Simulation summary

## Pt5MnSb (P4/mmm), neutral Mn-site vacancy
r²SCAN results
vacancy-induced change in total magnetic moment: -4.96 Bohr magnetons

## ecandrewsite (TiZnO3), neutral O-site vacancy
r²SCAN results
vacancy-induced change in total magnetic moment: 0.00 Bohr magnetons

## RuMn3Cu3CaO12 (R-3), neutral O-site vacancy
r²SCAN results
vacancy-induced change in total magnetic moment: 2.15 Bohr magnetons

## KTaO3 (Pm-3m), neutral Ta vacancy
r²SCAN results
vacancy-induced change in total magnetic moment: 1 Bohr magnetons

## CdPtSi (Pnma), neutral Pt-site vacancy
r²SCAN results
vacancy-induced change in total magnetic moment: 0.00 Bohr magnetons

## Mg2HgTe3 (Cmc21), neutral Mg vacancy
r²SCAN results
vacancy-induced change in total magnetic moment: 0.00 Bohr magnetons

## Fe2Ta4N (Fd-3m), neutral N-site vacancy
r²SCAN results
vacancy-induced change in total magnetic moment: -0.04 Bohr magnetons

## orthorhombic Bi2Se3 (Pnma), neutral Se-site vacancy
r²SCAN+D4 results
vacancy-induced change in total magnetic moment: 0.00 Bohr magnetons